DFT results

We ran PET-OMat-S (machine-learned potential) on the neutral N vacancy (site 1 of 6) in ordered In0.5Ga0.5N (P3m1, no. 156) (relative to the pure elements, supercell of 36 atoms) and found that its defect formation enthalpy ΔHf is 0.73 eV.
When the neutral Sn vacancy in PbSnO3 (Cmcm, no. 63) (relative to the pure elements, supercell of 30 atoms) is calculated with optB88-vdW (remark: doubtful: it includes the strain energy of another functional's geometry), the defect formation enthalpy ΔHf is 7.95 eV.
We ran LDA on the neutral O vacancy (next to 2 Nb) in Sr2NbTiO6 (P4/mmm, no. 123) (relative to the pure elements, supercell of 30 atoms) (remark: doubtful: it includes the strain energy of another functional's geometry) and found that its defect formation enthalpy ΔHf is 7.08 eV.
We ran PBEsol+D3(BJ) on a neutral In-on-Te antisite (next to 2 Bi and 1 In) in a sheet of BiIn2SbTe6 (20-atom cell, from the pure elements) (remark: doubtful: it includes the strain energy of another functional's geometry) and found that its defect formation enthalpy ΔHf is 1.47 eV.
When the neutral Na vacancy (site 1 of 2) in Na2BiNbO6 (R3, no. 146) (relative to the pure elements, supercell of 30 atoms) is calculated with SevenNet-0 (machine-learned potential), the defect formation enthalpy ΔHf is 3.92 eV.
When a neutral O interstitial in RuRh (R-3m) (32-atom cell, Ru-rich) is calculated with TPSS (remark: doubtful: it includes the strain energy of another functional's geometry), the defect formation enthalpy ΔHf is 1.26 eV.
When a neutral Ga vacancy (site 4 of 5) in Ga5PAs4 (Cm) (30-atom cell, from the pure elements) is calculated with LDA, the defect formation enthalpy ΔHf is 3.21 eV.
When the neutral Mo vacancy (site 1 of 3) in ordered W0.25Mo0.75Te2 (Pmm2, no. 25) (relative to the pure elements, supercell of 24 atoms) is calculated with rev-vdW-DF2, the defect formation enthalpy ΔHf is 2.94 eV.
We ran rev-vdW-DF2 on the neutral Se vacancy (next to 3 Sb) in GeBiSbSe4 (R3m, no. 160) (relative to the pure elements, supercell of 28 atoms) and found that its defect formation enthalpy ΔHf is 1.64 eV.
When a neutral N vacancy (site 1 of 4) in GaAl2N3 (R3) (48-atom cell, from the pure elements) is calculated with PET-OMat-S (machine-learned potential), the defect formation enthalpy ΔHf is 4.59 eV.
When a neutral Al-on-Ga antisite (site 1 of 3) in In2Ga3Al3N8 (Pm) (32-atom cell, from the pure elements) is calculated with PBE+D3(BJ) (remark: doubtful: it includes the strain energy of another functional's geometry), the defect formation enthalpy ΔHf is -1.77 eV.
When the neutral O vacancy (next to 1 Mg and 3 Zn) in MgCdZn4O6 (Pmm2, no. 25) (relative to the pure elements, supercell of 24 atoms) is calculated with r²SCAN (remark: doubtful: it includes the strain energy of another functional's geometry), the defect formation enthalpy ΔHf is 4.71 eV.
We ran GGA-PBE on a neutral C interstitial in V2H (I4_1/amd, no. 141) (24-atom supercell, V-rich conditions) (remark: doubtful: it includes the strain energy of another functional's geometry) and found that its defect formation enthalpy ΔHf is -0.54 eV.
When the neutral Si vacancy in 2H-SiC (36-atom supercell, C-rich conditions) is calculated with GGA-PBE (remark: doubtful: it includes the strain energy of another functional's geometry), the defect formation enthalpy ΔHf is 7.04 eV.
We ran GGA-PBE on the neutral C vacancy (next to 1 Nb and 3 Si) in NbSiC2 (P6_3mc, no. 186) (relative to the pure elements, supercell of 32 atoms) (remark: doubtful: it includes the strain energy of another functional's geometry) and found that its defect formation enthalpy ΔHf is 1.26 eV.
We ran GGA-PBEsol on neutral antisite Nb on the Ru sublattice (next to 1 Nb, 3 Ta and 4 Ti) in Ti2TaNbRu4 (R-3m, no. 166) (relative to the pure elements, supercell of 32 atoms) and found that its defect formation enthalpy ΔHf is -0.07 eV.